Simulation summary

compound & system & functional & remark & energy barrier to diffusion E$_{diff}$ [eV] \\
\hline
single O atom inserted into amorphous Ni$_{50}$Zr$_{50}$ & single cell, highest saddle of the easiest percolating path, neighbours Ni 1.92, Zr 2.06, Zr 2.10, Zr 2.17 Å, no ZPE & r²SCAN & not checked against measurements; a site's energy may be too low, if the glass itself settled; a most stable site has a host atom moved to another place, and a lower one may have been missed; for H in metallic glasses such barriers are mostly above the measured ones; a learned potential made the glass & 1.90 \\
single O atom inserted into amorphous Ru$_{46}$W$_{28}$N$_{26}$ & single periodic cell, highest barrier point of the easiest cell-spanning diffusion path, surrounded by W at 1.95 Å, Ru at 1.98 Å, Ru at 2.00 Å, static energies without ZPE & r²SCAN & not checked against measurements; the glass itself settled at a site, which makes this unsure; a most stable site has a host atom moved to another place, and a lower one may have been missed; for H in metallic glasses such barriers are mostly above the measured ones; a learned potential made the glass & 2.11 \\
single O atom inserted into amorphous Mo$_{36}$Si$_{18}$N$_{46}$ & in one cell, at the highest saddle of the easiest endless path, with nearby atoms Mo 1.91, Mo 1.98, Mo 2.03, Mo 2.04 Å away, without zero-point energy & RPBE on rescaled r2SCAN geometries & not checked against measurements; the glass itself settled at a saddle, which makes this unsure; a most stable site has a host atom moved to another place, and a lower one may have been missed; for H in metallic glasses such barriers are mostly above the measured ones; a learned potential made the glass & 3.18 \\
an extra B atom in amorphous Ti37Al27C36 & in one cell, at the highest saddle of the easiest endless path, with nearby atoms Al 2.06, Al 2.10, Ti 2.20, Al 2.31 Å away, without zero-point energy & r²SCAN & not checked against measurements; a most stable site has a host atom moved to another place, and a lower one may have been missed; for H in metallic glasses such barriers are mostly above the measured ones; a learned potential made the glass & 2.42 \\
an extra S atom in amorphous Ti35Al15N50 & in one cell, at the highest saddle of the easiest endless path, with nearby atoms Al 2.25, Al 2.33, Ti 2.34, Ti 2.58, Ti 2.79 Å away, without zero-point energy & PBEsol on rescaled r2SCAN geometries & not checked against measurements; the glass itself settled at a site, which makes this unsure; a site's energy may be too low, if the glass itself settled; a most stable site has a host atom moved to another place, and a lower one may have been missed; one hop may have a higher saddle; for H in metallic glasses such barriers are mostly above the measured ones; a learned potential made the glass & 3.92 \\
single O atom inserted into amorphous Ni$_{60}$Nb$_{40}$ & in one cell, at the highest saddle of the easiest endless path, with nearby atoms Ni 1.89, Nb 2.02, Nb 2.03, Ni 2.17, Nb 2.29, Nb 2.57 Å away, without zero-point energy & RPBE on rescaled r2SCAN geometries & not checked against measurements; a most stable site has a host atom moved to another place, and a lower one may have been missed; an unconverged hop may be higher; for H in metallic glasses such barriers are mostly above the measured ones; a learned potential made the glass & 1.56 \\
single S atom inserted into amorphous Ti$_{37}$Al$_{27}$C$_{36}$ & in one cell, at the highest saddle of the easiest endless path, with nearby atoms Al 2.39, Al 2.41, Ti 2.45, Ti 2.45, Ti 2.55, Al 2.74 Å away, without zero-point energy & r²SCAN & not checked against measurements; a most stable site has a host atom moved to another place, and a lower one may have been missed; for H in metallic glasses such barriers are mostly above the measured ones; a learned potential made the glass & 1.87 \\
single F atom inserted into amorphous Ru$_{80}$P$_{20}$ & one supercell, rate-limiting saddle of the lowest-barrier percolating path, Ru at 2.00 and 2.12 Å and P at 2.16 Å nearby, without ZPE & r²SCAN & not checked against measurements; a most stable site has a host atom moved to another place, and a lower one may have been missed; for H in metallic glasses such barriers are mostly above the measured ones; a learned potential made the glass & 2.03 \\
single C atom inserted into amorphous Ta$_2$N & in one cell, at the highest saddle of the easiest endless path, with nearby atoms Ta 2.00, Ta 2.03, Ta 2.18, Ta 2.42 Å away, without zero-point energy & PBEsol on rescaled r2SCAN geometries & not checked against measurements; a most stable site has a host atom moved to another place, and a lower one may have been missed; an unconverged hop may be higher; for H in metallic glasses such barriers are mostly above the measured ones; a learned potential made the glass & 2.93 \\
single Ar atom inserted into amorphous Ti$_{37}$Al$_{27}$C$_{36}$ & mean of the supercells, without zero-point correction & r²SCAN & not checked against measurements; a site's energy may be too low, if the glass itself settled; a saddle's energy may be too low, if the glass itself settled; a most stable site has a host atom moved to another place, and a lower one may have been missed; an unconverged hop may be higher; leaves out a cell with no converged saddle; for H in metallic glasses such barriers are mostly above the measured ones; a learned potential made the glass & 3.12 \\
single C atom inserted into amorphous Ti$_{35}$Si$_{22}$N$_{43}$ & single periodic cell, highest barrier point of the easiest cell-spanning diffusion path, surrounded by Si at 1.87 Å, Ti at 1.97 Å, Ti at 1.98 Å, static energies without ZPE & PBEsol on rescaled r2SCAN geometries & not checked against measurements; a site's energy may be too low, if the glass itself settled; a cell of the glass isn't fully settled; the settled glass's own saddles weren't calculated, which makes the barrier unsure; a most stable site has a host atom moved to another place, and a lower one may have been missed; for H in metallic glasses such barriers are mostly above the measured ones; a learned potential made the glass & 1.75 \\
single F atom inserted into amorphous W$_2$C & highest transition state along the easiest infinite diffusion path in a single cell, W neighbor distances 1.98/2.07/2.11 Å, no ZPVE & r²SCAN & not checked against measurements; the glass itself settled at a site, which makes this unsure; a most stable site has a host atom moved to another place, and a lower one may have been missed; the search's rougher settings may have chosen the wrong site or path; the chain of hops may not join up in DFT; for H in metallic glasses such barriers are mostly above the measured ones; a learned potential made the glass & 3.15 \\